Simulation summary

At the harmonic transition-state theory on RPBE//rev-vdW-DF2 level, the reaction chd* → cyclo[CH2CHCHCHCHCH]* + H* on Ru(0001) precovered with 1.3 PhEt per nm² (1.59 nm² cell, PhEt: ethylbenzene, chd: 1,3-cyclohexadiene) (remark: any barrier to entering the layer is left out; may be too fast, as any rise to the separated fragments isn't counted) shows a log10 of the reaction probability per collision from the gas (300 °C, if the layer doesn't block it) of -5.7. According to PBEsol, B1-phase Al₀.₇₅Sc₀.₂₅N with Mg occupying 4.17% and Zr occupying 4.17% of cation sites (fully relaxed, single Al₃₂Sc₁₂Zr₂Mg₂N₄₈ SQS) (remark: the same calculation in r2SCAN+rVV10 missed its lab check) has an energy relative to the wurtzite phase of 47.8 meV per formula unit. According to RPBE//r2SCAN+rVV10, the reaction Hf(NMe2)3* → Hf(NMe2)2* + NMe2* (further dissociation; following Hf(NMe2)4 → Hf(NMe2)3* + NMe2*; the grafted Hf is bonded to three O of the surface) on (101)-oriented anatase TiO₂ with a clean surface (1.16 nm² supercell) (remark: not checked against measurements) has an activation barrier (largest rise from a minimum to a saddle) of 2.53 eV and a reverse barrier (largest rise from a minimum to a saddle) of 2.16 eV. According to r2SCAN, a Ga atom (bonded to 4 O; 3.15 Å from the defect) at an O vacancy (charge 0; the missing O was bonded to 2 Ga and 1 Zn; nearest metals Ga at 1.4 Å, Ga at 1.7 Å, Zn at 2.3 Å, Ga at 3.1 Å and Ga at 3.1 Å) in a-GaZnO (Ga:Zn = 2:1) (remark: such values missed their lab check; a learned potential made the glass) has a quadrupole coupling C_Q of ⁷¹Ga of 13.0 MHz and a field-gradient asymmetry η of 0.80. At the harmonic transition-state theory on optB88-vdW//rev-vdW-DF2 level, the reaction HF* + O* → OH* + F* on Ir(100) (remark: the same calculation in rev-vdW-DF2 missed its lab check on barriers; no saddle was found on the path) shows a log10 of the forward rate constant in s⁻¹ (200 °C, per site at unit coverages) of 12.1, a log10 of the forward rate constant in s⁻¹ (300 °C, per site at unit coverages) of 12.0 and a log10 of the forward rate constant in s⁻¹ (400 °C, per site at unit coverages) of 12.0. According to r2SCAN+rVV10, a loss peak (mostly the O-H stretch of OH bonded to Hf; the lower in wavenumber of 2 such) in the infrared difference spectrum (after less before, reacting groups only, field normal to the surface, 20 cm-1 line width) of the step Hf-O-H* + Hf(NMe2)4 → Hf-O-Hf(NMe2)3* + HNMe2 (earlier: HfCl4 binds at O-H and loses Cl as HCl, then H2O replaces the grafted group's Cl with OH, releasing HCl (three times)) on hydroxylated α-cristobalite SiO₂(101) (single silanols, 4.9 OH/nm²) (1.6 nm² surface cell) (remark: such values missed their lab check in r2SCAN+rVV10; the product may have lower forms) has a harmonic wavenumber of 3807 cm-1. According to r2SCAN+rVV10, a shorted capacitor of polar (Pca21) Hf0.5Zr0.5O2 (001) on Ti-ended TiN(111) and under Nb-ended NbN(111) (8 cation planes thick, ordered alloy, rock-salt TiN and rock-salt NbN strained to fit the film, abrupt single-domain model, polarization counted from cubic fluorite) (remark: not checked against measurements) has a lower principal strain of the bottom electrode to fit the film (positive if tensile) of 1.2 %, a higher principal strain of the bottom electrode to fit the film (positive if tensile) of 1.4 %, a lower principal strain of the top electrode to fit the film (positive if tensile) of -3.0 % and a higher principal strain of the top electrode to fit the film (positive if tensile) of -2.7 %. According to r2SCAN, a Sn substitutional on In paired with a C substitutional on O in bixbyite indium oxide in No. 206 (charge 0, C1 symmetry, local vibrational mode: the only one) (remark: its lab check passed, but had no case like this) has an isotope shift of the harmonic wavenumber (¹³C in place of ¹²C at the defect's C) of -26.1 cm-1. According to r2SCAN on a learned potential's geometries, an extra Ar atom in amorphous Ti35Si22N43 (mean over cells) (remark: a learned potential made the glass; too high, as those sites weren't relaxed in DFT) has a median energy of its other sites above the most stable of 3.97 eV. At the HSE06 level, a N-site vacancy in c-boron nitride (total spin moment of 0 μB in the +1 charge state and 1 μB in the 0 charge state) (remark: the carrier changes its orbital on the way; from an extrapolated curve; such barriers missed their lab check, and real ones can be far lower) shows a classical capture barrier from the configuration-coordinate curves (electron capture at charge +1) of 0.05 eV. According to PBEsol, an ordered alloy with Al substituting for 1 of 16 W atoms in W (tungsten) in No. 229 (charge-neutral W₁₅Al cell with Pm-3m symmetry, uniaxial tensile loading along [100], all other stress components relaxed to zero) has a true tensile stress (at 1% tensile strain) of 3.81 GPa, a true tensile stress (at 2.5% tensile strain) of 8.99 GPa, a true tensile stress (at 5% tensile strain) of 16.2 GPa, a true tensile stress (at 7.5% tensile strain) of 21.5 GPa, a true tensile stress (at 10% tensile strain) of 24.3 GPa and a true tensile stress (at 12.5% tensile strain) of 25.6 GPa. According to HSE06 on r2SCAN geometries, an In atom (bonded to 6 O; to 5 O without the defect; 3.48 Å from the defect) at an O vacancy (charge +2; the missing O was bonded to 2 In and 2 Ga; nearest metals In at 2.0 Å, Ga at 2.3 Å, Ga at 2.4 Å, In at 2.5 Å and In at 3.5 Å) in a-InGaO (In:Ga = 1:2) (remark: such values missed their lab check, which had only other elements; a learned potential made the glass; the sign means little, as η is near 1) has a quadrupole coupling C_Q of ¹¹⁵In of -176 MHz. According to rev-vdW-DF2, the band of the O-H stretch of hydrogen-bonded OH bonded to two Al and Ti (the lower in wavenumber of 2 such; one mode per cell) at the reacting site after the step O-SiMe3* + TiCl4 → O-TiCl3* + SiMe3Cl (earlier: SiMe3(NMe2) binds at O-H and loses NMe2 as HNMe2) on hydroxylated α-Al2O3(0001), with 15.3 bridging OH per nm² (1.4 nm² cell) (remark: not checked against measurements; the product may have lower forms) has an infrared intensity (per cell, field normal to the surface) of 4.0 km/mol. According to a mean-field microkinetic model on RPBE//rev-vdW-DF2 (worse than guessing on published processes), thermal ALD of HfN on Hf/N-terminated HfN(100) from HfCpCl3, then (CH3)2NNH2 (doses: 10 Pa for 2 s then 100 Pa for 10 s, with 5 s purges) (remark: this model missed its lab check; the model lacks some of a nitride's states, so a lack of growth may be false; growth from the precursor alone may be false; the model has no sink for the precursor's carbon, so any that stays limits growth; saturation is unsure, as dense layers rebuild the surface; no growth of HfN, with solid C favoured; that may be false, as this functional puts deposition too far uphill) has a net Hf growth per cycle (300 °C) of 0.00 atoms/nm², a net N growth per cycle (300 °C) of 0.00 atoms/nm², a net Hf growth per cycle (400 °C) of 0.0069 atoms/nm² and a net N growth per cycle (400 °C) of 0.0092 atoms/nm². According to r2SCAN+rVV10, the reaction C-C + HBr → C-Br + H-C of one molecule with one C-C bond in a-C:H network whose H atomic fraction is 36% (represented by C₉₆H₅₄) (at one 1.58 Å bond picked for a low transition state, with the attacked C bonded to 4 C, and the leaving C to 1 H and 2 C at angles of 110° and 125° to the bond, with the molecule beside it, before it reacts) (remark: the glass is a bond-switching model; the molecule is no longer intact at the start) has a distance from the attacked C to the leaving C of 1.59 Å, a distance from the attacked C to the molecule's Br of 4.63 Å, a distance from the molecule's Br to the transferred H of 2.45 Å and a distance from the leaving C to the transferred H of 1.10 Å. According to HISS, near-interfacial O_i defect in an a-HfO₂/a-Al₂O₃ stack (1.5 Å inside a-Al₂O₃ from interface 1, coordinated by 2 O (q = +2) or by 2 Al and 1 Hf (q = -2)) (remark: one site in one model; the same calculation in HSE06 missed its lab check) has an effective correlation energy U (charge +1) of -0.01 eV. According to HSE06 at r2SCAN's lattice, antisite Si on the C sublattice paired with a P substitutional on C in 4H-silicon carbide (4H polytype, charge +1, Cs symmetry, local vibrational mode: the highest of 3, in a phonon gap) (remark: its lab check passed, but had no case like this) has a harmonic wavenumber of 687 cm-1. According to rev-vdW-DF2, cleavage of acac* into CH₃C(O)CC(CH₃)O* and H* on Co/Si-terminated CoSi₂(110) (acac: acetylacetonate) has a C-H distance in the transition state (breaking bond) of 1.88 Å, a magnitude of the transition state's imaginary frequency (rigid slab) of 577 cm-1, a net Bader charge on the adsorbate in the transition state of -2.37 e and a zero-point correction to the forward barrier of -0.17 eV. At the ωB97X-D3(BJ) level, the exit-channel complex of the gas-phase HfI₄ + Si₂Cl₆ → Hf(SiCl₃)I₃ + SiCl₃I silylation (spin-zero state) shows an entropy at 298 K and 1 bar relative to the separated reactants of -167.2 J/(mol K), a Hf-Cl distance (additional bond between the two reactants) of 2.65 Å, a Hf-Cl Mayer bond order (additional bond between the two reactants) of 0.48 and a total Hirshfeld charge on the first reactant's atoms of 0.00 e. At the ωB97X-D3(BJ) level, an intermediate formed when YCl₃ undergoes gas-phase ligand exchange with AlH(CH₃)₂ to yield YHCl₂ and Al(CH₃)₂Cl (2S+1 = 1, both reactant-side and product-side bonds present) shows a Al-Cl distance (bond that the reaction forms) of 2.35 Å and a Al-Cl Mayer bond order (bond that the reaction forms) of 0.52. At the HSE06 on r2SCAN geometries level, substitutional Be on the Al site at the As-core undissociated 60° dislocation in AlAs (aluminum arsenide) in No. 216 (Burgers vector 1/2⟨110⟩, line along ⟨110⟩, glide plane (111), core structure: glide set, with a 5/7 ring and a single period, one defect per 16.1 Å of line) (remark: the same calculation in r2SCAN missed its lab check in Si; includes the potential of a charged line, which depends on the cell) shows a binding energy to the dislocation (positive if they attract, Fermi level at mid-gap, charge +1 at the core and -1 in the bulk) of 0.26 eV and a binding energy to the dislocation (positive if they attract, charge -1) of 0.03 eV. At the rev-vdW-DF2 level, an ordered monolayer of the amine C4H11N (R-NH2 → RNH2*, R = butyl) on clean aluminum (111) surface (coverage 4.15 molecules nm⁻², 2 per surface cell) (remark: not checked against measurements; a thicker slab binds a little more weakly) shows a reaction energy per molecule (from the uncoated surface and the gas, negative if favourable) of -0.91 eV and a reaction energy per area (from the uncoated surface and the gas, negative if favourable) of -3.8 eV/nm². According to r2SCAN, Fe on B's site at the As core of the 90° Shockley partial in BAs in F-43m (Burgers vector 1/6⟨112⟩, line along ⟨110⟩, glide plane (111), core structure: glide set, with the double-period reconstruction, one defect per 13.5 Å of line) (remark: this method missed its lab check in Si; the core shifts or is rebuilt, so it depends on the defects' spacing; includes the potential of a charged line, which depends on the cell; an electronic state is unsure) has a binding energy to the dislocation (positive if they attract, Fermi level 0.11 eV above the valence band) of 2.05 eV and a binding energy to the dislocation (positive if they attract, Fermi level 0.54 eV above the valence band) of 3.06 eV. According to r2SCAN, a Ga atom (bonded to 4 O at 1.81 to 1.91 Å) in a-GaZnO (Ga:Zn = 1:1) (pristine structure from quench run 7) (remark: such values missed their lab check; a learned potential made the glass) has a quadrupole coupling C_Q of ⁷¹Ga of 15.8 MHz and a field-gradient asymmetry η of 0.84.